First-principles data

With r2SCAN, we obtain for trigonal Ba3CdTa2O9 in P-3m1 an electrons per atom (filled shells, Ba 5p) of 5.9, a band centre from the valence band top (filled shells, Ba 5p) of -10.58 eV, an electrons per atom (filled shells, Cd 4d) of 9.9, a band centre from the valence band top (filled shells, Cd 4d) of -6.00 eV, an electrons per atom (filled shells, Ta 5d) of 2.4 and a band centre from the valence band top (filled shells, Ta 5d) of -3.21 eV.